Computed values

At the OFR2 level, RuIr2Co (space group I-4m2) shows an electronic density of states near the Fermi level (within about 0.4 eV) of 1.251 states/eV per atom.
According to MS1, Ir8LaMo23 (space group I-4m2) (remark: doubtful: the cell's symmetry or starting geometry may have kept it from a lower structure) has an electronic density of states near the Fermi level (within about 0.4 eV) of 1.079 states/eV per atom.
At the HSE06 level, the point defect Pb_As in As3Y5 (space group P-31m) (1 in 18) shows an electronic density of states near the Fermi level (within about 0.4 eV) of 0.572 states/eV per atom.
According to PBEsol, Co7Ga4Mn4Pd (space group Immm) (close pair) has an electronic density of states near the Fermi level (within about 0.4 eV) of 0.593 states/eV per atom, a spin polarization around the Fermi energy of 54.39 %, a net spin magnetization integrated over the cell of 34.47 Bohr magnetons, a maximum local spin moment of 2.884 Bohr magnetons and a defect–defect interaction energy (negative if attractive) of -0.142 eV.
According to OFR2, the point defect Bi_Cr in C15 Cr2Nb (space group Fd-3m) (1 in 16) has an electronic density of states near the Fermi level (within about 0.4 eV) of 0.972 states/eV per atom.
At the WC level, D019 Ir3Mo shows an electronic density of states near the Fermi level (within about 0.4 eV) of 0.652 states/eV per atom.
According to r2SCAN, I substituting for S in Cu3AsS4 (space group I-42m) (1 in 16) has an electronic density of states near the Fermi level (within about 0.4 eV) of 0.299 states/eV per atom.
According to LDA, Hf3ScTe8 (space group C2/m) has an electronic density of states near the Fermi level (within about 0.4 eV) of 0.299 states/eV per atom.
At the LDA (VWN) level, AlAu4Ga3Sr2 (space group P-4m2) shows an electronic density of states near the Fermi level (within about 0.4 eV) of 0.449 states/eV per atom.
According to LDA, the point defect Li_Al in AlCo2Si2 (space group P-3m1) (16.7% Li) has an electronic density of states near the Fermi level (within about 0.4 eV) of 0.419 states/eV per atom.
At the PBEsol level, Ag substituting for Rh (4-fold site) in La2Rh3CuAl4 (space group P-4m2) (1 in 12) shows an electronic density of states near the Fermi level (within about 0.4 eV) of 0.733 states/eV per atom.
According to MS1, the point defect P_O (next to 2 Ru) in Ca2O7Ru2 (space group I4_1/amd) (1 in 28) has an electronic density of states near the Fermi level (within about 0.4 eV) of 0.586 states/eV per atom.
At the HSE06 level, the neutral point defect H_i in GaO4Zn3 (space group I-42m) (32-atom cell) shows an electronic density of states near the Fermi level (within about 0.4 eV) of 0.079 states/eV per atom.
At the r2SCAN level, the neutral point defect v_Sc (site 3 of 6) in MgNSc3 (space group P1) (30-atom cell) shows an electronic density of states near the Fermi level (within about 0.4 eV) of 0.892 states/eV per atom.
According to r²SCAN+SOC, a vanadium dopant on a Ta site in MoNTa (space group P4/nmm) (1 in 8) has an electronic density of states near the Fermi level (within about 0.4 eV) of 0.294 states/eV per atom.
At the r²SCAN+rVV10 level, the point defect Ni_Pd in Au3Ga2Pd3 (space group P-62m) (1 in 9) shows an electronic density of states near the Fermi level (within about 0.4 eV) of 0.381 states/eV per atom.